transition-state theory on HSE06-D3(BJ)//r2SCAN+rVV10 gives the reaction SiH2Cl2(g) → SiHCl2* + H* (dissociative adsorption; SiHCl2 goes to the Ge atom and H to the Si atom) at neighbouring atoms of two dimers in one row (bare Si and bare Ge) on clean Si(001)-2x1 (2.36 nm² cell) (remark: r2SCAN+rVV10 missed its lab check on barriers; the path was followed in a higher electronic state) a log10 of the rate constant in s⁻¹ from the adsorbed state at 800 °C of 9.8 and a log10 of the rate constant in s⁻¹ from the adsorbed state at 1000 °C of 10.1.
r²SCAN gives S substituting for Co at the coincidence interface of B20 CoSi(001) with Ta-terminated WC-type TaN(0001) (one solute atom per 1.54 nm², matched at 8:21 surface cells, rotated by 0°, TaN strained by -0.5% and -1.5%) (remark: not checked against measurements; an idealized interface, with no sites tried inside the TaN; the host has moments that may be an artifact; the interface was relaxed in a higher electronic state; a lower, rearranged form on a fracture surface isn't counted; the conductor would break within itself first) a free-surface segregation energy from a substitutional site in bulk CoSi (negative if bound), solute on the CoSi fracture surface of -5.64 eV.
r2SCAN+rVV10 predicts that wurtzite-type AlN with magnesium substituted on 16.7% and titanium on 16.7% of the cation sites (stress-free, one quasi-random Al32Mg8Ti8N48 cell, uniform polarization reversal through the layered hexagonal structure) has a transition-state cell volume normalized per cation site of 20.90 Å3, a c/a (TS) of 1.321 and a theoretical band gap (at the transition state) of 1.1 eV.
r2SCAN on HSE06 geometries gives H at an interstitial site paired with a vacant Ga site in ZB gallium(III) arsenide (charge -1, spin 1/2, about Cs symmetry, nucleus: Ga with 4 As at 2.43 to 2.47 Å, 2.43 Å from the atom with the most spin, mean of 2 alike) (remark: probably depends on the cell's size; the isotropic part lacks core polarization; in a test radical the isotropic part was over 25% off the all-electron value) a Fermi contact term for ⁶⁹Ga of -26.5 MHz and a dipolar hyperfine coupling T(⁶⁹Ga) (A∥ = A_iso + 2T) of 1.41 MHz.
rev-vdW-DF2 gives the decomposition of surface-bound CH3C(C)CCCH3 to 2 surface-bound CH3CC fragments on the Ru(10-11) facet (remark: not checked against measurements) a reaction energy for separately adsorbed reactants and products of -0.38 eV.
r2SCAN with HSE06 band edges predicts that Gd on the Al site in 2H-aluminium nitride (in the growth that favours it most, with chemical potentials relative to the elements of -2.62 eV for Gd and -2.23 eV for Al) (remark: not converged with the cell's size; the guest's 4f shell is frozen; not checked against measurements) has a formation energy (charge 0, Fermi level at VBM) of 2.33 eV, a formation energy (charge -1, Fermi level at VBM) of 8.30 eV and a defect formation energy at mid-gap of 2.33 eV.
r²SCAN gives Cl occupying the oxygen site in underdense a-InGaZnO4 (ρ = 4.75 g cm⁻³) (charge +1, as a chloride ion, with Cl bonded to Zn at 2.41 Å, Zn at 2.60 Å, In at 2.61 Å) (remark: a learned potential made the glass) a highest harmonic wavenumber of the defect with the host atoms frozen of 265 cm⁻¹ and a Bader effective charge of that Cl of -0.66 e.
r2SCAN+rVV10 gives one HF molecule in densified amorphous SiO2 (at one cell's bottleneck, in a ring of 10 Si and 10 O atoms, centred 1.9 Å from the nearest atom of the undisturbed glass, closest contact H to O 1.55 Å) (remark: not checked against measurements; the glass is a bond-switching model; a lower path may be missing) a permeation energy barrier ΔE_perm (top of the easiest pathway through the glass, with the free gas as zero) of 0.53 eV, an energy barrier for diffusion along the easiest path through the glass (highest point minus lowest-energy site) of 0.99 eV and a ZPE correction to the activation energy of permeation of 0.09 eV.
harmonic transition-state theory on RPBE//rev-vdW-DF2 gives the formation of Co* and cyclo[C(CHCH3)CHCHCHCH]* from Co(cyclo[C(CHCH3)CHCHCHCH])* on the CoSi2(111) surface terminated by Si atoms (remark: the program warned about an electronic state) a log10(k_f/s⁻¹) at 200 °C of -1.9, a log10(k_f/s⁻¹) at 300 °C of 0.7, a log10(k_f/s⁻¹) at 400 °C of 2.5 and a log10 of the reverse reaction rate per site in s⁻¹ at unit coverages and 300 °C of 8.4.
optB88-vdW//rev-vdW-DF2 gives the dissociation of adsorbed C2H6 into adsorbed C2H5 and H on Rh(211) (remark: not checked against measurements) a reaction energy for separately adsorbed reactants and products of -0.21 eV.
CCSD(T)//ωB97X-D3(BJ) predicts that the gas-phase dissociative ionization e⁻ + As(NMe2) → As⁺ + NMe2 + 2 e⁻ (remark: not checked against measurements; a ground state's spin is unsure; an atom's spin-orbit lowering may be too small) has a thermodynamic threshold energy at 0 K of 11.90 eV.
optB88-vdW//rev-vdW-DF2 gives the surface reaction CHCHCCHCHC_ads → CHCCHCHC_ads + CH_ads over Ni(111) (remark: not checked against measurements) a reaction energy for separately adsorbed reactants and products of -0.19 eV.
r²SCAN gives C hopping between interstitial positions in C54 titanium disilicide in Fddd, no. 70 (path: the lowest for long-range travel along one line) (remark: a rival form or path lies close; not checked against measurements) a migration volume (positive if pressure raises the barrier) of 6.5 Å3, a biaxial strain sensitivity of the activation energy for migration, (001) plane, tension positive of -269 meV/% and a change in migration barrier per unit tensile strain, uniaxial stress along [100] of -80 meV/%.
RPBE//rev-vdW-DF2 gives the reaction MoO2Cl2* + AlH2* → AlH2Cl* + MoO2Cl* on Mo(110) (remark: this method puts whole depositions too far uphill) a reaction energy for separately adsorbed reactants and products of -0.56 eV.
B2GP-PLYP-D3(BJ)//ωB97X-D3(BJ) predicts that the gas-phase dissociation BCl2(dmp) → BCl2 + dmp (dmp: 3-dimethylaminopropyl) (remark: not checked against measurements) has a bond dissociation energy D_0 of 5.35 eV.
r2SCAN+rVV10//rev-vdW-DF2 predicts that the reaction CH3CH(CH3)N* → CH3C(CH3)N* + H* on Al/Ni-terminated NiAl(110) (remark: the same calculation in rev-vdW-DF2 missed its lab check) has an activation energy (E_a) relative to the adsorbed reactant state of 0.79 eV.
HSE gives a vacancy of N in free-standing monolayer h-BN (remark: not checked against measurements) a zero-charge defect formation energy, N2 gas reservoir of 8.00 eV, a defect formation energy in the neutral charge state, B-rich limit of 5.33 eV and a defect formation energy in the neutral charge state, N-rich limit of 8.00 eV.
r2SCAN+rVV10 predicts that vacancy-compensated Mn-doped Pca2₁ HfO2, Mn on 9.38% of cation sites and vacancies on 4.69% of O sites (stress-free, one quasi-random Hf29Mn3O61 cell) (remark: not checked against measurements; the polar phase is strongly distorted) has an orientationally averaged ε_∞ of 4.67.
RPBE on rescaled r2SCAN geometries predicts that a free-standing 0.75 nm thick (100) film of ruthenium monoaluminide (RuAl) in Pm-3m, no. 221 (5 atomic layers, both faces Al-terminated, with 5.6 Cl atoms/nm² adsorbed in an ordered layer on the top face, 300 K, current along [010]) (remark: not checked against measurements) has a G_ball/W of 5.81 G₀/nm, a ballistic Landauer conductance per cross-sectional area G/A of 0.596 ×10¹⁵ S/m², a per-area ballistic conductance ratio (G/A)/(G/A)_bulk of 0.480, a fraction of bulk conductivity at the same constant scattering time of 0.436 and a ballistic conductance normalized to the clean-film value in the same crystallographic direction of 1.22.
ωB97M-V//r2SCAN+rVV10 gives an inhibitor layer of CF3COOH (bound by CF3COOH + OH* → C2O2F3* + H2O) on amorphous HfO2 with 6.7×10¹⁴ OH/cm² (1.19 nm² cell) (remark: r2SCAN+rVV10 missed its lab check on layers' densities and losses; one patch of a glass that a learned potential made) a ΔE per molecule added, θ = 0 → 0.8 nm⁻² of -0.93 eV, a ΔE per molecule added, θ = 0.8 → 1.7 nm⁻² of -1.04 eV, a ΔE per molecule added, θ = 1.7 → 2.5 nm⁻² of -0.72 eV, a ΔE per molecule added, θ = 2.5 → 3.3 nm⁻² of -0.57 eV, a ΔE per molecule added, θ = 3.3 → 4.2 nm⁻² of -0.19 eV and a ΔE per molecule added, θ = 4.2 → 5 nm⁻² of 0.19 eV.
r2SCAN+rVV10 with PBEsol's Born charges and ε∞ predicts that a rutile (110) TiO2/SiO2 SL (1 and 3 cation planes in turn, stress-free, space group Pmm2, the ideal rutile cell's axes a ≤ b, single domain at 0 K and fixed strain) (remark: this method missed its lab check; undoped rutile TiO2 comes out much too soft) has a finite-field dielectric constant along the stacking direction between ±1 MV/cm of 16.4, a polarization change ΔP_⊥ under 1 MV/cm applied normal to the layers of 1.37 μC cm⁻² and an energy-storage density W at E = 1 MV/cm (E ⊥ layers) of 0.68 J/cm³.
r2SCAN+rVV10 predicts that the band of the bend of SiH bonded to Cl and two Si (the higher in wavenumber of 2 such; one mode per cell) at the reacting site before the step Cl* + H* → HCl(g) (with one atom from each of two neighbouring top atoms that aren't dimerised (SiH-Cl and GeH-H); each site atom also has an outer H) on otherwise H-covered Si(001)-2×1 (2.4 nm² cell) (remark: not checked against measurements; this method's intensities are noisy on Si and Ge, and weak ones by twofold or more) has an infrared intensity per cell for polarization perpendicular to the surface of 18 km/mol.
r²SCAN predicts that Al-doped SiGe (F-43m, 6.25% of Ge sites substituted, 1.5×10²¹ cm⁻³) (ordered alloy, periodic array of neutral dopants, at the undoped r2SCAN lattice, no spin-orbit coupling) (remark: not checked against measurements) has a Fermi level penetration into the valence band (rigid bands of the pure host, same hole density) of 0.451 eV and a density of states at the Fermi energy for a rigid-band model of the pristine host with equal hole density of 5.5e+21 per eV per cm³.
RPBE//rev-vdW-DF2 gives the reaction Pt(MeCp)(CH3)3* + O* → Pt(MeCp)(CH2)(CH3)2* + OH* on Pt(111) (remark: this method puts whole depositions too far uphill) a reaction energy for separately adsorbed reactants and products of -0.60 eV.